Calculated properties

compound  space group  theory  electrons per atom (filled shells, Cu 3d)  band centre from the valence band top (filled shells, Cu 3d) [eV]  electrons per atom (filled shells, Co 3d)  band centre from the valence band top (filled shells, Co 3d) [eV]  electrons per atom (filled shells, Sn 5s)  band centre from the valence band top (filled shells, Sn 5s) [eV]
Cu2CoSnS4  I-42m  r²SCAN  9.7  -1.98  7.5  -2.77  1.3  -8.90